First-principles data

GGA-PBEsol gives CaLaBi6 (P4/mmm) (remark: doubtful) an average DOS within approximately ±0.4 eV of the Fermi level of 0.592 states/eV per atom.
SevenNet-0 (machine-learned potential) predicts that AsBaO6V (No. 149) has a bulk modulus K of 90 GPa.
GGA-PBEsol gives Fe replacing Pt (11-fold site) in diplatinum silicide (Pt2Si) (No. 157) (1 out of 18) a lattice constant a of 6.432 Å, a unit-cell edge length c of 3.585 Å, a ⟨d_NN⟩ (dopant site, 11-fold coordination) of 2.770 Å and a ΔV/V (per-atom volumes) of -0.472 %.
GGA-PBEsol predicts that Fe replacing Pt in Al3CuNi3Pt (No. 99) (1 out of 4) has an average DOS within approximately ±0.4 eV of the Fermi level of 0.503 states/eV per atom, a spin polarisation near the Fermi level of -14.10 %, a net spin magnetisation per cell of 2.059 μB and a maximum atom-resolved spin moment of 2.097 μB.
HSE gives the neutral S vacancy (4-fold site) in Cd3S2Se2Zn (No. 38) (32-atom cell, chemical potentials of the pure elements) (remark: doubtful: it includes the strain energy of another functional's geometry) a formation enthalpy of 1.34 eV.
DFT-LDA gives the neutral Mn vacancy in BrCl2MnRb (No. 140) (40-atom cell, chemical potentials of the pure elements) (remark: doubtful: it includes the strain energy of another functional's geometry) a formation enthalpy of 1.80 eV.
r²SCAN gives the (010) surface plane of Al5Ti (No. 12) (12.8 Å thick film) a ⟨d_NN⟩ of 2.716 Å, a film thickness measured between the outermost atomic centers of 11.02 Å and a shortest interatomic distance of 2.670 Å.
SOGGA gives CaPdSnGe (Cmc21) (remark: doubtful: it includes the strain energy of another functional's geometry) a ΔE_mix vs. Cmcm CaPdSn2 and Cmcm CaPdGe2 of 14.99 meV per atom.
MS-B86bl gives the (010) surface plane of Ni2Pt (No. 63) (11.0 Å thick film) (remark: doubtful) a spin polarisation near the Fermi level of -66.10 %.
MN12-SX gives AlPSe3 (No. 12) a computed width of the largest electronic gap close to E_F of 1.751 eV and a computed highest occupied to lowest unoccupied eigenvalue gap of 1.751 eV.
PET-OMAD-S (machine-learned potential) gives Bi2Hf3P2Zr (No. 156) a V/N of 20.9 Å³ per atom.
HISS predicts that Ni2Au3CuSn6 (P-3m1) has an average DOS within approximately ±0.4 eV of the Fermi level of 0.307 states/eV per atom.
rVV10 gives the (100) surface of Pb2CdSSe2 (Imm2) (10.3 Å film) (remark: doubtful: it includes the strain energy of another functional's geometry) a surface formation energy of 0.68 J/m2.
HSE predicts that the (010) surface plane of Cu5PdY6 (No. 65) (7.3 Å thick film) has an E_vac − E_F of 3.15 eV.
r²SCAN+SOC gives Ca replacing Mg (12-fold site) in Mg6SrZn4 (No. 187) (1 out of 18) an average DOS within approximately ±0.4 eV of the Fermi level of 0.377 states/eV per atom.
optB86b-vdW gives Ni replacing Co (site 1 of 7) in Ag5Co7Cu2 (No. 156) (14.3% Ni doping) an average DOS within approximately ±0.4 eV of the Fermi level of 0.813 states/eV per atom, a spin polarisation near the Fermi level of -58.82 %, a net spin magnetisation per cell of 10.72 μB and a maximum atom-resolved spin moment of 1.733 μB.
GGA-PBEsol gives the neutral S vacancy (4-fold site) in Fe3S8 (No. 148) (33 atoms per supercell) an average DOS within approximately ±0.4 eV of the Fermi level of 0.605 states/eV per atom, a spin polarisation near the Fermi level of -9.92 %, a net spin magnetisation per cell of 4.219 μB and a maximum atom-resolved spin moment of 0.495 μB.
revTPSS predicts that Ag2GaGeInO6 (No. 5) has a computed bandgap of 0.79 eV.
WC gives a (110) surface slab of Au3CuHf2 (ca. 7 Å thick, outermost gold exchanged for silver) an E_vac − E_F of 4.33 eV.
rVV10 predicts that the neutral Ga vacancy (site 2 of 3) in Ga3In3S2Se4 (No. 156) (36 atoms per supercell) has an average outward movement of the atoms coordinating the defect site of -0.484 Å and a maximum displacement of a host atom from its unrelaxed position of 1.264 Å.
GGA-PBEsol predicts that BiIn2IrO8 (No. 65) (remark: not the ground state) has an average DOS within approximately ±0.4 eV of the Fermi level of 0.282 states/eV per atom, a spin polarisation near the Fermi level of 11.42 %, an arithmetic mean of the Voigt and Reuss shear moduli of 63.54 GPa, a VRH Young's modulus of 168.4 GPa, a maximum atom-resolved spin moment of 0.661 μB and a Poisson's ratio (Voigt–Reuss–Hill average) of 0.325.
HSE predicts that the neutral Pt vacancy (next to 6 Pt and 6 Rh) in Pt5Rh3 (No. 139) (32 atoms per supercell) has an average DOS within approximately ±0.4 eV of the Fermi level of 1.072 states/eV per atom.
PET-OMat-S (machine-learned potential) predicts that Cd replacing Ga in Cu9Ga2Sc (No. 12) (1 out of 6) has a substitution energy E_sub of 0.14 eV.
GGA-PBEsol gives Ir4PdTi11 (No. 9) (two solute atoms far from each other) an average DOS within approximately ±0.4 eV of the Fermi level of 1.132 states/eV per atom.